- Tl2ICl [Amm2], +1% biaxial strain in the (001) plane, other dimensions held: r2SCAN+rVV10 (remark: without LO-TO splitting) highest zone-center phonon 109 cm-1